| Formula | Symmetry | System | Theory | Remark | Result |
|---|---|---|---|---|---|
| RhCl(PF₃)₂* dissociation into RhCl(PF₃)* and PF₃* on Rh(100) | - | - | r2SCAN+rVV10//rev-vdW-DF2 | the same calculation in rev-vdW-DF2 missed its lab check; it probably has a faster way to split | energy of the transition state relative to the gas-phase reactant -4.49 eV |
| Sb2Te3 | R-3m | tetradymite structure, in tension along [2-1-10], other stresses relaxed | r2SCAN+rVV10 | past the first instability in r2SCAN+rVV10 | transverse strain (perpendicular to the load and to [01-10], at 20% tensile strain) -9.9 %; transverse strain (perpendicular to the load and to [01-10], at 22.5% tensile strain) -11.1 %; transverse strain (perpendicular to the load and to [01-10], at 24.2% tensile strain) -12.2 %; transverse strain (perpendicular to the load and to [01-10], at 25% tensile strain) -12.8 %; transverse strain (perpendicular to the load and to [01-10], at 25.6% tensile strain) -13.2 %; transverse strain (perpendicular to the load and to [01-10], at 26.2% tensile strain) -13.8 % |
| clean HfN(100) surface after uptake of 1.2 F atoms/nm² | - | reaction 1/2 F2(g) → F(surface), periodic surface cell, 0.81 nm² in area | rev-vdW-DF2//r2SCAN+rVV10 | not checked against measurements | mean reaction energy (from zero up to this coverage) -5.17 eV |
| Ir in place of one Al atom in the top plane of the Al-terminated γ-TiAl(110) surface | - | indices of the four-atom cell | r2SCAN+rVV10 on rescaled rev-vdW-DF2 geometries | the same calculation in rev-vdW-DF2 missed its lab check on pure metals; the slab may have a lower magnetic state | substitution energy (Ir taken from solid Ir, Al returned to solid Al) -0.55 eV; segregation energy (from the like site 5.5 Å deep, negative if this site is favored) 0.47 eV |
| rearranged form of bare C54-TiSi₂(001), after adsorbing 7.7 I per nm² | - | reaction I(g) → I(surface), periodic surface cell, 1.57 nm² in area | RPBE//r2SCAN+rVV10 | not checked against measurements; a rebuilt layer, which a real surface needn't reach | mean reaction energy (from zero up to this coverage) -1.97 eV |
| α-quartz silicon dioxide | P3₂21 | complex formed by an arsenic atom occupying a silicon lattice site and a carbon atom occupying an oxygen lattice site, spin-polarized, total moment 1 μB at charge state 0 and 0 μB at charge state -1 | HISS | it has rearranged away from the named sites; this method missed its lab check | transition level above valence band (0/-1) 6.06 eV; transition level below conduction band (0/-1) 2.92 eV |
| rutile germanium oxide | - | vanadium atom occupying a germanium lattice site, charge-state-specific ground-state geometry | HSE06 hybrid DFT | not checked against measurements | relaxation volume (charge +1, Fermi level at the valence band top) 1.4 Å³; relaxation volume (charge +1, Fermi level at the conduction band bottom) 9.9 Å³; slope of the formation energy with tensile biaxial strain in the (001) plane (charge +1, Fermi level at the valence band top) -47 meV/%; slope of the formation energy with tensile strain under uniaxial stress along [100] (charge +1, Fermi level at the valence band top) -13 meV/% |
| bare W(110) | - | surface W atom (bonded to H and 10 W; level with the adsorbate-free surface's top heavy atom; one of 2 alike) beside intact adsorbed Ti(NMe2)4, coverage 0.88 per nm² | r2SCAN+rVV10 | at best metastable, as a reacted form is lower | bond length W-H 2.21 Å; shortest bond length W-W 2.67 Å; longest bond length W-W 3.21 Å |
| bottom Pt(111) / wurtzite Al₀.₆₇Sc₀.₃₃N (0001) / top Pd(111) capacitor at short circuit | - | 8 cation planes thick, ordered alloy with zigzag chains of the rarer cation, fcc Pt and fcc Pd strained to fit the film, abrupt single-domain model, at the top electrode | PBEsol on r2SCAN+rVV10 geometries | the same calculation in r2SCAN+rVV10 missed its lab check; includes any change in the interface's bonding | change in the electron barrier on polarization switching (pointing away from the electrode minus toward it) 0.22 eV |
| AlN (aluminium nitride) | - | strontium atom occupying an aluminum lattice site, charge 0, spin 1/2, about Cs symmetry, nucleus: Al with 4 N at 1.87 to 1.90 Å, 3.2 Å from the atom with the most spin, mean of 2 alike | HSE06 hybrid DFT | - | quadrupole coupling eQVzz/h of ²⁷Al 2.49 MHz; field-gradient asymmetry η 0.86; net spin on the atom (in its Voronoi cell) -0.001 electrons |
| the aqueous cleavage of the Si-N bond of Si(OSiH3)2(NH2)-NHSiH3 (a cluster model of silicon oxynitride) by HO2⁻ (keeping its O-O bond) | - | 3 further explicit waters, etchant at 1 mol/L, associative path | PBE0-D3(BJ)/SMD//B3LYP-D4 | this method missed its lab check; the vibrations don't confirm a saddle | Gibbs energy of the first transition state relative to the separated reactants (Si-O forms, 25 °C) 36.7 kJ/mol |
| initially clean rutile SnO₂(110) slab after H adsorption to 1.6 H per nm² | - | periodic surface cell, 1.29 nm² in area | r2SCAN+rVV10 | electrons probably enter the slab's conduction band, so it's sensitive to the cell and method; from a provisional projection; sensitive to the slab's thickness | mean H-O ICOHP (added H bonded to 1 O) -9.21 eV; mean H-O bond order ICOBI (added H bonded to 1 O) 0.80 |
| (2×2) phase of fcc-site O on Ir(111) at 1/4 ML coverage | - | surface Ir atom (bonded to 9 Ir, and to Cl of the adsorbate; 1.2 Å below the adsorbate-free surface's top heavy atom) beside intact adsorbed GeCl4, adsorbate coverage of 0.98 per nm² | r2SCAN on r2SCAN+rVV10 geometries | at best metastable, as a reacted form is lower | Bader charge of Ir (ground state) 0.09 e; Bader charge of Ir (with the core hole, counting its charge) -0.08 e |
| glassy SiO_x at x = 1.5 (Si₄₄O₆₆ structural model) | - | one HF molecule, at one cell's bottleneck, in a ring of 7 Si and 5 O atoms, centred 2.05 Å from the nearest atom of the undisturbed glass, closest contact H to O 1.43 Å | r2SCAN+rVV10 | the glass is a bond-switching model | length of the hop over the barrier 4.9 Å; largest net move of an atom of the glass in the hop over the barrier 0.1 Å; barrier of that single hop from its shallower side (at coarser settings) 0.65 eV; barrier of that single hop from its deeper side (at coarser settings) 0.71 eV |
| GaN (gallium(III) nitride) | - | complex formed by a zinc atom occupying a gallium lattice site and fluorine in an interstitial position, charge -1, spin 1/2, about Cs symmetry, nucleus: Ga with 4 N at 1.94 to 1.95 Å, 4.14 Å from the atom with the most spin, mean of 2 alike | DD-PBE0 on HSE06 geometries | - | quadrupole coupling eQVzz/h of ⁶⁹Ga 1.69 MHz; net spin on the atom (in its Voronoi cell) 0.003 electrons |
| the reaction HCOOH* → HCOO* + H* on Ru(0001) precovered with 3.1 Me-amd per nm² | - | 1.59 nm² cell, Me-amd: N,N'-dimethylacetamidinate | r2SCAN+rVV10//rev-vdW-DF2 | not checked against measurements | reaction energy (each species adsorbed separately) -1.46 eV |
| baddeleyite-type hafnium dioxide | - | complex formed by a fluorine atom occupying an oxygen lattice site and a strontium atom occupying a hafnium lattice site, charge 0, spin 1/2, on the O site with 3 Hf at a mean 2.08 Å, about C1 symmetry, nucleus: Sr with 1 F at 2.30 Å and 6 O at 2.31 to 2.47 Å, part of the defect, 2.37 Å from the atom with the most spin | r2SCAN on HSE06 geometries | this charge is never the stable one; the isotropic part lacks core polarization | isotropic ⁸⁷Sr hyperfine coupling a -22.9 MHz; axial ⁸⁷Sr hyperfine coupling b (A∥ = a + 2b) -5.89 MHz |
| H_i defect in amorphous In-Hf-Zn oxide, cation ratio In:Hf:Zn = 3:1:2 | - | N = 145 atoms, sample 1 | DD-PBE0 + transition-state theory with r2SCAN prefactors | a learned potential made the glass; the activation energy is too high, to judge by measurements on In-Ga-Zn oxides | log10 of the defect's diffusivity in cm²/s (charge +1, at 100 °C) -17.1; log10 of the defect's diffusivity in cm²/s (charge +1, at 200 °C) -13.8; log10 of the defect's diffusivity in cm²/s (charge +1, at 300 °C) -11.8; log10 of the defect's diffusivity in cm²/s (charge +1, at 400 °C) -10.3 |
| hydroxylated h-La₂O₃(0001) with 10.0 OH/nm² | - | reaction O-H* + WF6 → O-WF5* + HF (first ligand exchange), slab model with a 1.20 nm² lateral cell | r2SCAN+rVV10 | not checked against measurements; a more strongly bound state lies off this path; other bonds change too | adsorption energy before reaction (negative if bound) -3.26 eV |
| amorphous Al2SiO5 | - | reaction Al-O + NH3 → Al-NH2 + H-O of one molecule with one Al-O bond, at one 1.8 Å bond picked as typical, with the attacked Al bonded to 4 O, and the leaving O to 1 Si and 2 Al at angles of 92° and 138° to the bond | transition-state theory on r2SCAN+rVV10 | not checked against measurements; a learned potential made the glass; other bonds change too; rough, as the saddle's unstable mode wasn't resolved; no tunnelling or back reaction | log10 of the prefactor in s⁻¹ (including the zero-point term, 25 °C) 13.8; log10 of the prefactor in s⁻¹ (including the zero-point term, 400 °C) 13.3; log10 of the prefactor in s⁻¹ (including the zero-point term, 900 °C) 13.1 |
| Langmuir–Hinshelwood step Ni(tmeda)Cl₂* + Al(CH₃)₂Cl* → Ni(tmeda)Cl* + Al(CH₃)₂Cl₂* on Al-terminated Ni₂Al₃(10-11) | - | tmeda: tetramethylethylenediamine | harmonic transition-state theory on RPBE//rev-vdW-DF2 | only an estimate, as no saddle converged; further bonds break past the saddle | log10 of the forward rate constant in s⁻¹ (200 °C, per site at unit coverages) 5.9; log10 of the forward rate constant in s⁻¹ (300 °C, per site at unit coverages) 7.0; log10 of the forward rate constant in s⁻¹ (400 °C, per site at unit coverages) 7.9; log10 of the backward rate constant in s⁻¹ (300 °C, per site at unit coverages) 1.1 |
| layered hexagonal AlN co-doped with 12.5 cat% Be and 12.5 cat% Ti, held flat | - | zero stress, one Al₃₆Be₆Ti₆N₄₈ special quasirandom structure (SQS) | DFT-LDA | the same calculation in HSE06 missed its lab check | computed band gap (counting any defect levels) 0.91 eV |
| rearranged form of fluorinated α-Al2O3(1-102), with terminal F and bridging F, after replacing 2.5 O per nm² by 2 F each | - | periodic surface cell, 1.22 nm² in area | r2SCAN+rVV10 | a rebuilt layer, which a real surface needn't reach | number of broken back bonds in the cell 12 |
| amorphous 2:1:2 indium-gallium-zinc oxide | - | O atom (bonded to 2 In, 1 Ga and 1 Zn; 2.88 Å from the defect) at an O vacancy holding one H (charge -1; as H on metal; the missing O was bonded to 2 In and 2 Zn; nearest metals In at 2.0 Å, Zn at 2.0 Å, In at 2.1 Å, Zn at 2.3 Å and Ga at 3.4 Å) | r2SCAN meta-GGA | such values missed their lab check; a learned potential made the glass; it may ionize in a larger cell; metals trap two of the electrons, and in HSE06 such forms are almost never as stable as charge +1 | quadrupole coupling C_Q of ¹⁷O 2.94 MHz; field-gradient asymmetry η 0.58 |
| amorphous gallium zinc oxide with an atomic Ga:Zn ratio of 5:1 | - | O atom (bonded to 3 Ga; 2.94 Å from the defect) at an O vacancy with one H 2.2 Å away (charge -1; as H on metal; the missing O was bonded to 2 Ga and 1 Zn; the metals nearest to the vacant site are Ga at 1.4 Å, Ga at 1.6 Å, Zn at 2.4 Å, Ga at 2.7 Å and Zn at 3.1 Å) | HSE06 on r2SCAN geometries | such values missed their lab check; a learned potential made the glass; metals trap two of the electrons | quadrupole coupling C_Q of ¹⁷O 5.98 MHz |
| reaction Co(iPr-amd)2* + H* → Co(iPr-amd)* + HiPr-amd* on Co(0001) | - | HiPr-amd: N,N'-diisopropylacetamidine, iPr-amd: N,N'-diisopropylacetamidinate | harmonic transition-state theory on r2SCAN+rVV10//rev-vdW-DF2 | the same calculation in rev-vdW-DF2 missed its lab check on barriers; its magnetic state may differ from rev-vdW-DF2's; a lower minimum lies just before the saddle; DFT didn't follow the whole path | log10 of the forward rate constant in s⁻¹ (200 °C, per site at unit coverages) 3.2; log10 of the forward rate constant in s⁻¹ (300 °C, per site at unit coverages) 5.2; log10 of the forward rate constant in s⁻¹ (400 °C, per site at unit coverages) 6.5 |
| BN | - | recoiling N atom, hexagonal BN structure, bonded to 3 B, 192-atom cell at 0 K, at r2SCAN+rVV10's lattice, kicked about 3° off [-1010], 3° from pointing at a bonded neighbour, on a line that passes 0.1 Å from the B atom 1.4 Å ahead, one trajectory after a recoil of 88.7 eV | HSE06 on r2SCAN geometries | not checked against measurements | energy stored in the relaxed damage 11.18 eV |
| gas-phase silylation reaction Al(CH₃)₂Cl + Si₂Cl₆ → Al(SiCl₃)(CH₃)Cl + SiCl₃CH₃ | - | - | ωB97X-D3(BJ) | - | Al-Si distance (new bond in the first product) 2.43 Å; Al-Si Mayer bond order (new bond in the first product) 0.83; Hirshfeld charge on the Al in the first product 0.49 e; Si-C distance (new bond in the second product) 1.84 Å; Si-C Mayer bond order (new bond in the second product) 1.18; Hirshfeld charge on the Si in the second product 0.36 e |
| InN (indium(III) nitride) | - | silicon atom occupying an indium lattice site, +1 charge state, 1 × 10²⁰ defects per cm³, excluding phonon scattering by free carriers | r2SCAN + T-matrix and Boltzmann transport | this method missed its lab check on dopants that give free carriers; the defect's scattering is probably a little low | lattice thermal conductivity at 300 K (perpendicular to c) 58.5 W/(m K); lattice thermal conductivity at 300 K (along c) 63.0 W/(m K) |
| second TS of Si-N bond scission by the OH⁻ ion in aqueous solution (SiF₃-N(SiH₃)₂ cluster model of silicon nitride) | - | 1 further explicit water, etchant at 1 mol/L, associative path; at this point: Si-N breaks and 2 H transfers | ωB97M-V/SMD//B3LYP-D4 | - | Si-N Wiberg bond order (bond to the leaving group) 0.43; intrinsic atomic orbital charge on the central Si 1.98 e; intrinsic atomic orbital charge on the leaving N -1.17 e |
| Pt(111) (clean surface) | - | O atom (bonded to C; O-C 1.17 Å; one of 3 alike) of intact adsorbed Mo(CO)6, adsorbate coverage of 0.94 per nm² | r2SCAN ΔSCF on r2SCAN+rVV10 geometries | not checked against measurements; at best metastable, as a reacted form is lower | core-level O 1s binding-energy shift (relative to O bonded to C in gaseous hexacarbonylmolybdenum, after adding the adsorbate-free surface's work function) -2.69 eV; initial-state part of the O 1s shift (relative to O bonded to C in gaseous hexacarbonylmolybdenum, after adding the adsorbate-free surface's work function) -0.18 eV; final-state (screening) part of the O 1s shift (relative to O bonded to C in gaseous hexacarbonylmolybdenum, after adding the adsorbate-free surface's work function) -2.51 eV |
| C | Fd-3m | B on C's site next to a vacancy of C, net spin 1 μB at charge 0 and 2 μB at charge -1 | r2SCAN meta-GGA | such energies were too low in their lab check | vertical emission energy if radiative (electron capture at charge 0) 2.83 eV; vertical photoionization energy (electron release from charge -1) 3.11 eV; vertical emission energy if radiative (hole capture at charge -1) 1.25 eV; vertical photoionization energy (hole release from charge 0) 1.52 eV |